First-principles data

According to DFT (PBEsol), ScHfRuFe in F-43m has an E_form of -0.43 eV per atom.
According to r2SCAN meta-GGA, tetragonal AgCuTl2Te4 in I-4, tetragonal has an E_form of -0.17 eV per atom.
At the DFT-LDA level, tetragonal TlAgSe in P4/nmm, tetragonal shows an E_form of -0.17 eV per atom. As measured, TlAgSe (phase not stated) has a formation enthalpy of -75.8 kJ/mol (298 K, EMF).
At the r2SCAN+rVV10+SOC level, Cd2Hg4STe5 in P3m1 shows an E_form of -0.29 eV per atom.
At the DFT-LDA level, tetragonal IrCuZnGa in I-4m2, tetragonal shows an E_form of -0.24 eV per atom.
According to DFT (PBEsol), hexagonal Ba2Zn2SiSn in P-6m2, hexagonal has an E_form of -0.45 eV per atom.
At the MACE-MPA-0 (machine-learned potential) level, tetragonal CaPd2PSb in I4mm, tetragonal shows an E_form of -0.74 eV per atom.
According to MACE-MPA-0 (machine-learned potential), tetragonal CdBiO2I in I4mm, tetragonal has an E_form of -1.13 eV per atom.
According to WC, trigonal SnHgS2 in P3m1, trigonal (remark: doubtful: it includes the strain energy of another functional's geometry) has an E_form of -0.26 eV per atom.
At the r2SCAN meta-GGA level, triclinic MgCdHg3O5 in P1, triclinic shows an E_form of -0.94 eV per atom.
At the r2SCAN meta-GGA level, trigonal Cd3Mg3Se5Te in P3m1, trigonal shows an E_form of -1.05 eV per atom.
At the DFT-LDA level, trigonal CsPbGaCl6 in P312, trigonal shows an E_form of -1.49 eV per atom.